Formula & System & Functional & Nearest-neighbour distance d_NN of Er (neighbour: O), charge +3 [Å] & Er off-site displacement, q = +3 [Å] & Nearest-neighbour distance d_NN of Er (neighbour: O), charge +2 [Å] & Er off-site displacement, q = +2 [Å] & Nearest-neighbour distance d_NN of Er (neighbour: O), charge +1 [Å] & Er off-site displacement, q = +1 [Å] \\
\hline
α-tellurium dioxide & Er incorporated on the Te sublattice & DFT-HSE06 & 2.21 & 1.01 & 2.24 & 0.92 & 2.20 & 0.64 \\